1. tetragonal Ag3InGa2Se6 (space group No. 82), (105) facet, AgSe termination above Ag, from the bulk band edges: r2SCAN+rVV10 ionization potential 5.58 eV
2. rutile SnO2, (110) facet, O termination above Sn2O2: r²SCAN offset of occupied surface levels above the VB edge 0.56 eV, mean of the two principal surface stresses (tension positive) 1.0 N/m
3. monoclinic BaAuScTe3 (space group No. 11), (10-1) facet, Ba termination above Te, from the bulk band edges: HSE EA 2.15 eV
4. HfZr5N3 (space group Cmmm), (110) surface, ending in half a plane of N over Hf: r²SCAN surface energy 2.02 J m-2
5. MnFe3Al2 (space group Cmmm), (010) surface, ending in FeAl over MnFe: r²SCAN outward relaxation of surface Al atoms relative to the slab center 0.10 Å, outward relaxation of surface Fe atoms relative to the slab center -0.16 Å
6. orthorhombic ZrIr (space group No. 63), (010) facet, Zr termination above Ir: r²SCAN electron work function 3.84 eV
7. tetragonal AgIn2PSe2 (space group No. 119): r2SCAN+rVV10 with HSE06 band edges p-type limit of EF − EV 0.44 eV, depth of the n-type pinning level below EC -0.16 eV
8. rhombohedral Cr2O3 (space group No. 167), (0001) facet, Cr termination above 3 O: r2SCAN+U outward relaxation of surface Cr atoms relative to the slab center -0.49 Å
9. orthorhombic Bi2Se2S (space group No. 62), Se on the S site, in the growth that favours it most: r2SCAN+rVV10 with HSE06 band edges (remark: further charges may be stable) E_form (EF at midgap) 0.03 eV
10. monoclinic Ba2LaBiO6 (space group No. 12), (100) facet, 2 O termination above LaBi, from the bulk band edges: r²SCAN EA 2.70 eV
11. hexagonal Ba3MgIr2O9 (space group No. 194), (11-20) facet, 3 O termination above Ba3MgIr2O3: r²SCAN mean of the two principal surface stresses (tension positive) -0.2 N/m
12. C14 TiZn2 (space group No. 194), (10-11) facet, 2 Zn termination above Zn and, on the other side, Ti termination above TiZn: r²SCAN mean surface energy γ 1.83 J m-2, mean tensile surface stress τ (in-plane average) 1.5 N/m
13. polar orthorhombic HfO2 (space group No. 29), substitutional Sr on the Hf site next to substitutional Ta on the Hf site: PBE0 (remark: some electrons of Sr_Hf–Ta_Hf(-5) may be the host's own; Sr_Hf–Ta_Hf(-5) may not be converged; some electrons of Ta_Hf(-3) may be the host's own) pair binding energy for (Sr_{Hf}-Ta_{Hf})^{-5} from Sr_{Hf}^{-2} + Ta_{Hf}^{-3} (positive means attraction) -0.53 eV
14. Ba3Mn2PtO9 (space group R-3m), (10-14) surface, ending in half a plane of Mn2O2 over 2 O: r2SCAN+U offset of occupied surface levels above the VB edge 0.23 eV, depth of empty surface states below the conduction band minimum 0.18 eV, mean of the two principal surface stresses (tension positive) 1.0 N/m
15. La3YO6 (space group Ia-3), Y on La's site: HSE (+2/0) defect level above the top of the valence band 0.57 eV, (+2/0) defect level below the bottom of the conduction band 3.96 eV
16. monoclinic InGa7N8 (space group No. 8), Ga self-interstitial, in equilibrium with the phases into which the crystal would decompose: r2SCAN with HSE06 band edges formation energy at the VBM for charge state +3 1.50 eV, formation energy at the VBM for charge state +2 3.60 eV
17. triclinic BaP8 (space group No. 2), substitutional O on the P site, site 2i at 0.1 0.38 0.67: r2SCAN with HSE06 band edges (+1/-1) defect level above the top of the valence band 0.47 eV, (+1/-1) defect level below the bottom of the conduction band 0.97 eV
18. monoclinic Cu2B2SeS3 (space group No. 5), substitutional N on the S site, site 2b at 0 0.72 0.5: DD-RSH-CAM (0/-1) defect level above the top of the valence band 0.61 eV, (0/-1) defect level below the bottom of the conduction band 2.28 eV
19. tetragonal MgBeSi2P4 (space group No. 82), vacancy on the Si sublattice, site 2d at 0 0.5 0.75, in the growth that favours it most: r2SCAN with HSE06 band edges E_form (EF at midgap) 2.02 eV
20. tetragonal TlGaTe2 (space group No. 140), (110) facet, a half-occupied layer of Tl termination above Te: r2SCAN+rVV10 outward relaxation of surface Tl atoms relative to the slab center -0.37 Å
21. rock-salt InSe, (110) facet, InSe termination above InSe: r²SCAN mean of the two principal surface stresses (tension positive) 1.1 N/m
22. orthorhombic Y3HfAs4 (space group No. 65), (110) facet, a half-occupied layer of Y termination above 2 As: r²SCAN surface energy 1.75 J m-2
23. c-Zr3N4 (space group I-43d), Cr on Zr's site, in equilibrium with the phases into which the crystal would decompose: r2SCAN with HSE06 band edges formation energy at the VBM for charge state +2 1.71 eV, formation energy at the VBM for charge state +1 1.67 eV, formation energy at the VBM for charge state 0 2.00 eV, formation energy at the VBM for charge state -1 2.56 eV, formation energy at the VBM for charge state -2 4.26 eV
24. tetragonal YAg2Si2 (space group No. 139), (001) facet, 2 Ag termination above Si: r²SCAN electron work function 4.27 eV
25. 3R-AgScO2, vacancy on the O sublattice, in equilibrium with the phases into which the crystal would decompose: r2SCAN with HSE06 band edges (remark: further charges may be stable) E_form (EF at midgap) 4.10 eV
26. AgCuTiTe3 (space group C2/m), (40-1) surface, ending in AgTe over Te, from the bulk band edges: r2SCAN+rVV10 EA 4.54 eV
27. hexagonal BN, interstitial S diffusion, neutral charge state: HSE energy barrier for migration within the (0 0 1) plane 0.14 eV
28. β-Si3N4, substitutional C on the N site next to substitutional Ti on the Si site: HSE pair binding energy for Fermi energy at the valence band edge (positive means attraction) -0.26 eV, pair binding energy for Fermi energy at mid-gap (positive means attraction) 0.05 eV, pair binding energy for Fermi energy at the conduction band edge (positive means attraction) -1.55 eV, pair binding energy for neutral defects (positive means attraction) -0.39 eV
29. orthorhombic Sr(VO)2(AsO4)2 (space group No. 19), (011) facet, O3As (out of O5As) termination above O, As (out of OAs2) and O, from the bulk band edges: r2SCAN+U EA 4.87 eV
30. monoclinic AgS2O6F2 (space group No. 14), pair of F_O and O_F antisite defects, charge: 0: r²SCAN energy required to interchange two atoms on nearby lattice sites 0.20 eV
31. LaCuOS (space group P4/nmm), O on S's site, in the growth that favours it most: r2SCAN with HSE06 band edges formation energy at the VBM for charge state 0 1.69 eV, formation energy at the VBM for charge state -1 3.65 eV, formation energy at the VBM for charge state -2 5.38 eV
32. tetragonal GeTe2 (space group No. 122), (100) facet, a half-occupied layer of Te termination above Ge, from the bulk band edges: r2SCAN+rVV10 ionization potential 4.74 eV